With HSE06, we obtain for AuAgSiSe3 (No. 14) a calculated band gap of 2.0 eV.

With r2SCAN, we obtain for Al2NdLaO6 (No. 155) (remark: 4f levels left out) a calculated band gap of 4.5 eV.

With G0W0 with spin-orbit coupling, we obtain for calcite LuBO3 (R-3c) a calculated band gap of 7.9 eV.

With HSE06, we obtain for Hf3Sc2Lu2O12 (No. 2) a calculated band gap of 6.2 eV.

Calculations on InBa2AsO6 (No. 225) with r2SCAN yield a calculated band gap of 0.6 eV.

With G0W0 with spin-orbit coupling, we obtain for ScRh(BO3)2 (R-3) a calculated band gap of 3.9 eV.

Calculations on Ho3O7As (No. 12) with HSE06 (remark: 4f levels left out) yield a calculated band gap of 5.6 eV.

Calculations on InGeAsS (No. 156) with r2SCAN+rVV10 yield a calculated band gap of 0.8 eV.